Within r2SCAN, Li2Pd (space group P6/mmm) (r2SCAN structure) (remark: the lattice has imaginary phonons at 295 K in one or more functionals) is found to have a Fermi velocity averaged over the Fermi surface of 9.56 ×10⁵ m/s. The etch step (*Si)(*SiF)2SiF + H2O(g) → (*Si)(*SiF)SiF(OH) + *SiHF (H2O breaking the Si-Si chain bond) on slab of Si(110) whose top-layer atoms are each capped with one F (simulation cell of 1.25 nm²) was studied in HSE06-D3(BJ)//r2SCAN+rVV10 with a CCSD(T) cluster correction (remark: r2SCAN+rVV10 missed its lab check on barriers), where its Ea (from the adsorbed state) equals 3.32 eV, its energy of the transition state with respect to the infinitely separated reactants equals 3.01 eV and its reverse activation energy equals 3.13 eV.